As1 Cl1 Hg1 Tl1 [P3m1] (at 2 GPa) was studied in LDA, where its cell volume per atom equals 27.6 Å3/atom.